Simulation summary

At the r²SCAN+rVV10 level, O2PbSnTe (I4mm, tetragonal) shows an atomic volume of 19.5 Å³/atom.
According to MACE-MPA-0+D3(BJ) (machine-learned potential), AsGa3Sb2 (I-4m2, tetragonal) (+2.4% uniaxial strain along [001], other dimensions held) has a lowest zone-centre optic mode frequency (negative when imaginary) of 54.88 cm-1.
At the r²SCAN level, ordered HgSe0.25S0.25Te0.5 (P4/mmm, tetragonal) (on the lattice of Pb4SeSTe2) shows a density of states within about 0.2 eV of the Fermi energy of 0.680 states/eV per atom.
At the LDA level, CoNiSi4 (C2/m, monoclinic) (+3% biaxial strain in the (001) plane) shows an atomic volume of 12.8 Å³/atom.
At the GGA-PBEsol level, Ge2SiSn3 (Imm2, orthorhombic) shows a formation enthalpy of 0.05 eV/atom.
At the PET-OMat-S (machine-learned potential) level, CsLaSi4 (Pmmm, orthorhombic) shows a bulk modulus B of 35 GPa.
According to r²SCAN, InN2OTa (C2/m, monoclinic) (at 12 GPa) has a theoretical smallest direct gap of 1.009 eV.
At the GGA-PBEsol level, CN2Nb3Ru (I4mm, tetragonal) (at 4 GPa) shows an atomic volume of 11.5 Å³/atom.
At the r²SCAN+rVV10 level, B2 CoFe (Pm-3m) shows a Debye temperature ΘD from the average sound velocity of 550.9 K.
At the GGA-PBE level, ReRu2Si2Y (Cmmm, orthorhombic) (+2% uniaxial strain along [100]) shows a unit-cell edge length a of 5.691 angstrom, a unit cell dimension b of 9.303 angstrom, a cell length c of 3.760 angstrom, a crystallographic density Dx of 8.901 g/cm^3, a mean NN distance of 2.563 angstrom and a shortest center-to-vertex distance in the Re coordination polyhedron of 2.473 angstrom.
According to HSE, CGeSi2 (P-6m2, hexagonal) has a theoretical bandgap of 0.00 eV.
At the PBE0@PBE level, a sheet of HfZrS4 (+3% uniaxial strain in its plane, at right angles to a shortest lattice vector, other dimensions held) shows an IP of 7.38 eV.
According to PBE+D3, hexagonal LiSbZn (P63mc, hexagonal) (at 6 GPa) has a me* of 0.32 m_e.
According to GGA-PBE, InGa3Al3P7 (Cm) has a theoretical smallest direct gap of 1.654 eV.
At the PBE+U level, CoCsF5Mn (Imma, orthorhombic) shows an atomic volume of 17.7 Å³/atom.
At the GGA-PBEsol level, Al2CoNi (P4/mmm, tetragonal) (+3% biaxial strain in the (001) plane) shows a density of states within about 0.2 eV of the Fermi energy of 0.479 states/eV per atom, a ⟨vF⟩ of 4.683 10⁵ m/s, a spin polarization near EF of 22.08 %, a largest local magnetic moment (spin contribution) of 0.484 Bohr magnetons and an average of the two in-plane principal stresses (tension taken as positive) of 4.496 GPa.